The (110) surface of La3Cu2Zn [P4/mmm] (5.1 Å film) was studied in rev-vdW-DF2 (remark: doubtful: it includes the strain energy of another functional's geometry), where its surface energy equals 0.95 J/m².